DFT results

| formula | space group | theory | remark | result |
|---|---|---|---|---|
| CaNi2P2 | I4/mmm, tetragonal | r2SCAN + Boltzmann transport | this method missed its lab check | ρph along the a axis at 373 K 23.5 μΩ·cm; electrical resistivity due to phonon scattering at 373 K, current along c 12.4 μΩ·cm; phonon-limited electrical resistivity at 373 K, averaged over directions 18.1 μΩ·cm |
| TaB | Cmcm | PBEsol + Boltzmann transport | the same calculation in r2SCAN missed its lab check | ρph along the a axis at 373 K 14.7 μΩ·cm; electrical resistivity due to phonon scattering at 373 K, current along b 10.3 μΩ·cm; electrical resistivity due to phonon scattering at 373 K, current along c 9.89 μΩ·cm; phonon-limited electrical resistivity at 373 K, averaged over directions 11.3 μΩ·cm |
| CrB-type HfAl | Cmcm | RPBE + Boltzmann transport | the same calculation in r2SCAN missed its lab check | ρph along the a axis at 373 K 21.5 μΩ·cm; electrical resistivity due to phonon scattering at 373 K, current along b 61.2 μΩ·cm; electrical resistivity due to phonon scattering at 373 K, current along c 50.6 μΩ·cm; phonon-limited electrical resistivity at 373 K, averaged over directions 36.3 μΩ·cm |
| Ge2LuNi2 | I4/mmm, tetragonal | r2SCAN+SOC + Boltzmann transport | the same calculation in r2SCAN missed its lab check | ρph along the a axis at 373 K 39.2 μΩ·cm; electrical resistivity due to phonon scattering at 373 K, current along c 20.3 μΩ·cm; phonon-limited electrical resistivity at 373 K, averaged over directions 29.9 μΩ·cm |
| Os | P63/mmc | RPBE + Boltzmann transport | - | ρph along the a axis at 373 K 11.6 μΩ·cm; electrical resistivity due to phonon scattering at 373 K, current along c 7.86 μΩ·cm; phonon-limited electrical resistivity at 373 K, averaged over directions 10.0 μΩ·cm |
| RhTi2 | I4/mmm, tetragonal | r2SCAN+SOC + Boltzmann transport | the same calculation in r2SCAN missed its lab check | ρph along the a axis at 373 K 10.7 μΩ·cm; electrical resistivity due to phonon scattering at 373 K, current along c 21.0 μΩ·cm; phonon-limited electrical resistivity at 373 K, averaged over directions 12.8 μΩ·cm |
| RuScSi | Pnma, orthorhombic | r2SCAN+SOC + Boltzmann transport | the same calculation in r2SCAN missed its lab check; the mean free path is too short for Boltzmann transport to be reliable | ρph along the a axis at 373 K 183 μΩ·cm; electrical resistivity due to phonon scattering at 373 K, current along b 59.3 μΩ·cm; electrical resistivity due to phonon scattering at 373 K, current along c 96.6 μΩ·cm; phonon-limited electrical resistivity at 373 K, averaged over directions 91.8 μΩ·cm |
| Al3Ru2 | I4/mmm, tetragonal | PBEsol + Boltzmann transport | the same calculation in r2SCAN missed its lab check | ρph along the a axis at 373 K 8.63 μΩ·cm; electrical resistivity due to phonon scattering at 373 K, current along c 29.0 μΩ·cm; phonon-limited electrical resistivity at 373 K, averaged over directions 11.3 μΩ·cm |
| NiAs-type BiNi | - | r2SCAN+SOC + Boltzmann transport | the same calculation in r2SCAN missed its lab check | ρph along the a axis at 373 K 15.9 μΩ·cm; electrical resistivity due to phonon scattering at 373 K, current along c 21.1 μΩ·cm; phonon-limited electrical resistivity at 373 K, averaged over directions 17.3 μΩ·cm |
| β-SiZr | - | r2SCAN + Boltzmann transport | this method missed its lab check | ρph along the a axis at 373 K 19.2 μΩ·cm; electrical resistivity due to phonon scattering at 373 K, current along b 18.5 μΩ·cm; electrical resistivity due to phonon scattering at 373 K, current along c 14.5 μΩ·cm; phonon-limited electrical resistivity at 373 K, averaged over directions 17.1 μΩ·cm |
| Au5Sr | P6/mmm, hexagonal | r2SCAN+SOC + Boltzmann transport | the same calculation in r2SCAN missed its lab check | ρph along the a axis at 373 K 37.5 μΩ·cm; electrical resistivity due to phonon scattering at 373 K, current along c 13.7 μΩ·cm; phonon-limited electrical resistivity at 373 K, averaged over directions 23.8 μΩ·cm |
| Cu3Sn | P63/mmc, hexagonal | r2SCAN+SOC + Boltzmann transport | the same calculation in r2SCAN missed its lab check | ρph along the a axis at 373 K 9.89 μΩ·cm; electrical resistivity due to phonon scattering at 373 K, current along c 8.28 μΩ·cm; phonon-limited electrical resistivity at 373 K, averaged over directions 9.29 μΩ·cm |
| Ni2Si2Y | I4/mmm, tetragonal | r2SCAN + Boltzmann transport | this method missed its lab check | ρph along the a axis at 373 K 26.7 μΩ·cm; electrical resistivity due to phonon scattering at 373 K, current along c 14.9 μΩ·cm; phonon-limited electrical resistivity at 373 K, averaged over directions 21.1 μΩ·cm |
| LaPt | Cmcm, orthorhombic | RPBE + Boltzmann transport | the same calculation in r2SCAN missed its lab check | ρph along the a axis at 373 K 22.6 μΩ·cm; electrical resistivity due to phonon scattering at 373 K, current along b 30.0 μΩ·cm; electrical resistivity due to phonon scattering at 373 K, current along c 16.2 μΩ·cm; phonon-limited electrical resistivity at 373 K, averaged over directions 21.5 μΩ·cm |
| LaPd | Cmcm | r2SCAN+SOC + Boltzmann transport | the same calculation in r2SCAN missed its lab check | ρph along the a axis at 373 K 30.6 μΩ·cm; electrical resistivity due to phonon scattering at 373 K, current along b 39.8 μΩ·cm; electrical resistivity due to phonon scattering at 373 K, current along c 22.4 μΩ·cm; phonon-limited electrical resistivity at 373 K, averaged over directions 29.3 μΩ·cm |
| eta2-AlCu | - | PBEsol + Boltzmann transport | the same calculation in r2SCAN missed its lab check | ρxx at 373 K (phonon-limited, along a) 7.40 μΩ·cm; intrinsic (phonon) resistivity ρyy along b at 373 K 5.11 μΩ·cm; intrinsic (phonon) electrical resistivity ρzz at 373 K 6.23 μΩ·cm; ρxz at 373 K (phonon-limited) 0.870 μΩ·cm; phonon-limited electrical resistivity at 373 K, averaged over directions 6.04 μΩ·cm |